First-principles data

NbPtS₂Se₂, two-dimensional crystal by DFT (PBEsol) -> ⟨d_NN⟩ 2.452 Å, thickness excluding van der Waals radii 3.198 Å, a 3.536 Å, lattice parameter b 6.009 Å, average nearest-neighbor distance at the 6-coordinate Nb site 2.547 Å
Ge2SeS (Pmc21) by DFT (PBEsol) -> cell volume per atom 20.7 A^3/atom
ZrSiO₄ (Cmmm) by B3LYP -> calculated minimum direct energy gap 3.495 eV
In₃GaTe₂Se₂ (P3m1), biaxial ε_∥ = +1%, (0001) plane by PBE+D3(BJ) -> a 4.171 Å, unit-cell parameter c 16.60 Å, mass per unit volume 5.493 g cm⁻³, ⟨d_NN⟩ 2.694 Å, min. Ga–1NN distance 2.621 Å, distance from Ga to its farthest first-shell neighbor 2.706 Å